First-principles data

gaseous Si(OMe)3(OtBu), name: (tert-butoxy)trimethoxysilane; G0W0@ωB97X-D3(BJ)//ωB97X-D3(BJ) (remark: not checked against measurements); BE of occupied level 20 (levels counted from the highest, degeneracies grouped) 22.3 eV; BE of occupied level 21 (levels counted from the highest, degeneracies grouped) 22.5 eV; BE of occupied level 22 (levels counted from the highest, degeneracies grouped) 25.1 eV; BE of occupied level 23 (levels counted from the highest, degeneracies grouped) 30.9 eV; BE of occupied level 24 (levels counted from the highest, degeneracies grouped) 31.9 eV
gaseous Sb(NEtMe)2(OH), name: bis(ethylmethylamido)(hydroxo)antimony; G0W0@ωB97X-D3(BJ)//ωB97X-D3(BJ) (remark: not checked against measurements); BE of occupied level 20 (levels counted from the highest, degeneracies grouped) 27.4 eV; BE of occupied level 21 (levels counted from the highest, degeneracies grouped) 29.9 eV
gaseous SnF4(thf), name: tetrafluoro(tetrahydrofuran)tin; G0W0@ωB97X-D3(BJ)//ωB97X-D3(BJ) (remark: not checked against measurements); BE of occupied level 20 (levels counted from the highest, degeneracies grouped) 26.3 eV; BE of occupied level 21 (levels counted from the highest, degeneracies grouped) 33.8 eV; BE of occupied level 22 (levels counted from the highest, degeneracies grouped) 34.9 eV; BE of occupied level 23 (levels counted from the highest, degeneracies grouped) 35.8 eV